At the PBE level, PbFCl-type LaOCl ((100)-plane biaxial strain: +1.5%) shows an energy relative to the unstrained cell of 2.889 meV/atom and a mean in-plane stress, positive in tension of 1.630 GPa.
According to PBE, rhombohedral In3Sc4N7 (space group R-3m, #166) ((0001)-plane biaxial strain: +1%) has an energy relative to the unstrained cell of 2.964 meV/atom and a mean in-plane stress, positive in tension of 4.094 GPa.
According to MACE-MPA-0+D3(BJ) (machine-learned potential), rhombohedral HfLi8O6 (space group R-3, #148) (+3% biaxial (0001) strain at constant perpendicular cell length) has an energy relative to the unstrained cell of 12.33 meV/atom and a mean in-plane stress, positive in tension of 7.062 GPa.
At the PET-OMAD-S+D3(BJ) (machine-learned potential) level, tetradymite-type Sb2SeTe2 ((0001)-plane biaxial strain: +1.6%) shows an energy relative to the unstrained cell of 1.935 meV/atom and a mean in-plane stress, positive in tension of 0.705 GPa.